First-principles data

wurtzite GaN [P6<sub>3</sub>mc], Pt on the Ga site, N↑ − N↓ equivalent to 3 μB at q = 0 and 2 μB at q = -1
functional: HSE06 + one-dimensional multiphonon theory
remark: the carrier changes its orbital on the way; from an extrapolated curve; such values missed their lab check badly, and real capture can be far faster
direct multiphonon capture cross-section at 300 K (electron capture at charge 0): 2.8e-15 cm²
direct multiphonon capture cross-section at 150 K (electron capture at charge 0): 3.5e-15 cm²
direct multiphonon capture cross-section at 450 K (electron capture at charge 0): 2.3e-15 cm²
direct multiphonon capture coefficient at 300 K (electron capture at charge 0): 7.3e-08 cm³/s
activation energy of the capture cross-section near 300 K (electron capture at charge 0): -0.01 eV

splitting of chemisorbed CH<sub>3</sub>NH<sub>2</sub> into adsorbed CH<sub>2</sub>NH<sub>2</sub> and a hydrogen adatom on Si-terminated NbSi<sub>2</sub>(10-12)
functional: optB88-vdW//rev-vdW-DF2
remark: the same calculation in rev-vdW-DF2 missed its lab check
energy of the transition state relative to the gas-phase reactant: 0.37 eV

gaseous RuCp(CO)2, name: dicarbonyl(cyclopentadienyl)ruthenium
functional: r²SCAN-D4//ωB97X-D3(BJ)
remark: not checked against measurements
vertical ionization energy: 7.28 eV
adiabatic ionization energy: 7.06 eV
vertical electron affinity: 1.33 eV
adiabatic electron affinity: 1.86 eV
anion vertical detachment energy: 2.29 eV

gaseous Si(NEt2)2, name: bis(diethylamido)silicon
functional: ωB97M-V//ωB97X-D3(BJ)
remark: not checked against measurements
vertical ionization energy: 7.53 eV
adiabatic ionization energy: 7.19 eV